When the reaction [CH3O3S]* + HfCp(NMe2)3 → NMe2* + [CH3O3S]Hf(C5H5)(NMe2)2* (HfCp(NMe2)3 = (cyclopentadienyl)tris(dimethylamido)hafnium) at a full inhibitor layer of methanesulfonic acid (bound by MeSO3H + OH* → CH3SO3* + H2O; 4.2 per nm²) on amorphous HfO2 with 6.7 OH per nm² (1.19 nm² cell) is calculated with ωB97M-V//r²SCAN+rVV10 (remark: not checked against measurements; in the adsorbed product the ligand only bridges to the surface; one patch of a glass that a learned potential made; other bonds change too), the reaction energy (from the separated reactants to the adsorbed products) is -0.52 eV.
We ran transition-state theory with Eckart tunneling on ωB97M-V//ωB97X-D3(BJ) on the gas-phase reaction Al(CH₃)₃ + HI → Al(CH₃)₂I + CH₄ (remark: this method missed its lab check on rates) and found that its log10 of the reaction probability per collision (100 °C, high-pressure limit) is -5.2, its log10 of the reaction probability per collision (200 °C, high-pressure limit) is -4.9, its log10 of the reaction probability per collision (300 °C, high-pressure limit) is -4.6 and its log10 of the reaction probability per collision (400 °C, high-pressure limit) is -4.4.
We ran transition-state theory with Eckart tunneling on ωB97M-V//ωB97X-D3(BJ) on the gas-phase reaction H2O + SiH(NH2)3 → H2 + Si(OH)(NH2)3 (second reactant: a molecular model of a hydride on nitride; surface modeled: silicon nitride) (remark: not checked against measurements) and found that its log10 of the reaction probability per collision (100 °C, high-pressure limit) is -21.4, its log10 of the reaction probability per collision (200 °C, high-pressure limit) is -18.0, its log10 of the reaction probability per collision (300 °C, high-pressure limit) is -15.7 and its log10 of the reaction probability per collision (400 °C, high-pressure limit) is -14.1.
When a regular Si-Si bond near the interface of SiO2 on Si(001) (model 2) (0.7 Å into the Si from interface 1, at a site bonded to 1 O + 3 Si, Fermi level at the VBM of Si) is calculated with HISS (remark: one site in one model; not checked against measurements), the formation energy from the neutral site as built (charge 0) is 0.00 eV.
When S substituting for Co at the coincidence interface of Si-terminated CoSi2(111) with Ti(0001) (substituting for Co 1.6 Å from the interface plane, one solute atom per 0.86 nm², matched at 7:12 surface cells, rotated by 10.9°, Ti strained by -2.2% and -2.2%) is calculated with r2SCAN (remark: not checked against measurements; an idealized interface, with no sites tried inside the Ti; the partner has distorted; a lower, rearranged form isn't counted; the host has moments that may be an artifact; the interface was relaxed in a higher electronic state), the segregation energy from a substitutional site in bulk CoSi2 (negative if bound) is -0.04 eV.
We ran DD-RSH-CAM on Cl on the F site in alpha-AlF₃ (remark: a further charge may be stable) and found that its lowest stable charge is 0.00 e.
We ran LAK on r²SCAN geometries on a Ga atom (bonded to 5 O; to 4 O without the defect; 2.54 Å from the defect) at interstitial H (charge -1; as a hydroxyl; nearest metals Ga at 2.5 Å, In at 2.6 Å, In at 2.9 Å, Ga at 2.9 Å and In at 3.0 Å) in low-density amorphous InGaZnO₄ (5.24 g/cm³) (remark: such values missed their lab check; a learned potential made the glass; metals trap two of the electrons, and in HSE06 such forms are almost never as stable as charge +1; includes a lasting rearrangement of the glass; the sign means little, as η is near 1) and found that its quadrupole coupling C_Q of ⁷¹Ga is 20.1 MHz.
When Si on Sb's site at the intrinsic stacking fault on (111) in InSb [F-43m] (charge -1) is calculated with r²SCAN (VASP) (remark: not checked against measurements; uncertain by about 0.005 eV from the potential step across the fault), the segregation energy (on the site nearest the fault plane, negative if bound, from the side of the polar fault on which the guest's energy is lower) is 0.041 eV and the segregation energy (on the lowest site near the fault, negative if bound, from the side of the polar fault on which the guest's energy is lower) is 0.013 eV.